According to r2SCAN+rVV10, hexagonal BaZnOTe (space group P63mc, #186) (remark: no self-trapped carrier was found) has a self-trapped hole (STH) binding energy of 0.00 eV.
According to r2SCAN+rVV10, Ag(SeO3)Cl (space group P-1) (remark: no self-trapped carrier was found) has a self-trapped hole (STH) binding energy of 0.00 eV.
At the r2SCAN meta-GGA level, scheelite-type strontium molybdate(VI) shows a self-trapped hole (STH) binding energy of 0.53 eV and a STH level depth of 1.79 eV.
According to r2SCAN meta-GGA, barite-type potassium chlorate(VII) has a self-trapped hole (STH) binding energy of 1.069 eV and a STH level depth of 2.60 eV.
At the r2SCAN meta-GGA level, ilmenite-type CuVO3 (space group R-3, #148) (remark: no self-trapped carrier was found) shows a self-trapped hole (STH) binding energy of 0.00 eV.
At the r2SCAN meta-GGA level, orthorhombic Cd3TeS2 (space group Fdd2, #43) (remark: no self-trapped carrier was found) shows a self-trapped hole (STH) binding energy of 0.00 eV.
According to r2SCAN+rVV10, γ-cuprous bromide (remark: no self-trapped carrier was found) has a self-trapped hole (STH) binding energy of 0.00 eV.
According to r2SCAN+rVV10, tetragonal ordered CdTe0.2S0.8 (space group I-4, #82) (remark: no self-trapped carrier was found) has a self-trapped hole (STH) binding energy of 0.00 eV.
According to r2SCAN meta-GGA, orthorhombic Sc2SnO5 (space group Cmcm, #63) has a self-trapped hole (STH) binding energy of 0.498 eV and a STH level depth of 1.63 eV.
According to r2SCAN+rVV10, tetragonal MgHgSnSe4 (space group I-4, #82) (remark: no self-trapped carrier was found) has a self-trapped hole (STH) binding energy of 0.00 eV.
According to r2SCAN meta-GGA, rhombohedral HgGa4Sb4Te (space group R3m, #160) (remark: no self-trapped carrier was found) has a self-trapped hole (STH) binding energy of 0.00 eV.
At the r2SCAN+rVV10 level, rhombohedral CaHfN2 (space group R-3m, #166) (remark: no self-trapped carrier was found) shows a self-trapped hole (STH) binding energy of 0.00 eV.